Computed values

- RbMnTiCl6 in C2/c: r2SCAN+U+rVV10 average Rb Bader charge 0.89 e, average Mn Bader charge 1.46 e, average Ti Bader charge 1.94 e, average Cl Bader charge -0.72 e
- monoclinic thallium chromium uranium selenide Tl3Cr2USe6 in C2/m, no. 12: r2SCAN+rVV10 N_6s(E_F) of Tl in states/(eV·Tl atom) 0.018, N_6p(E_F) of Tl in states/(eV·Tl atom) 0.24, N_3d(E_F) of Cr in states/(eV·Cr atom) 0.47, N_6d(E_F) of U in states/(eV·U atom) 0.061, N_5f(E_F) of U in states/(eV·U atom) 1.25, N_4p(E_F) of Se in states/(eV·Se atom) 0.11
- YMg4Pd5 in P4/mmm: r2SCAN average Y Bader charge 1.59 e, average Mg Bader charge 1.58 e, average Pd Bader charge -1.58 e
- triclinic C12H14N2O6P2Zn in P-1, no. 2: r2SCAN+rVV10 shear elastic modulus 12.5 GPa, E 31.8 GPa, Poisson's ratio σ 0.27, crystal density 1.96 g cm⁻³, bulk modulus of elasticity 21.8 GPa, A_U 1.6
- trigonal rubidium lead magnesium chloride Rb3PbMg2Cl9 in P-3m1, no. 164: r2SCAN+rVV10 formation energy from the elements -2.11 eV atom⁻¹
- tetragonal intermetallic Sc2Co in I4/mcm, no. 140: r2SCAN spectral width of the hyperbolic regime 0.00 eV, ⟨ε_2^inter⟩ (800–2500 nm) 35
- orthorhombic francium lanthanum manganese telluride FrLaMnTe3 in Cmcm, no. 63: r2SCAN+rVV10 minimum Mn–Te interatomic distance 2.71 Å, minimum La–Te interatomic distance 3.20 Å, minimum Fr–Te interatomic distance 3.90 Å
- orthorhombic intermetallic PdPtZn in Cmcm, no. 63: r2SCAN spectral reflectance R(λ) at 450 nm 55 %, spectral reflectance R(λ) at 550 nm 59 %, spectral reflectance R(λ) at 633 nm 62 %, spectral reflectance R(λ) at 650 nm 62 %